{"formula": "AlN(0001), with NH2 on three in four of the top Al atoms and NH3 on the rest", "case": "etch step *Al + *NH2 + HF(g) → *Al-F + NH3(g) (HF turning NH2 into NH3), 1.00 nm² cell", "xc": "r²SCAN+rVV10", "remark": "the polar slab has an unscreened field", "d(Al–F) of the new bond in the product [angstrom]": 1.72}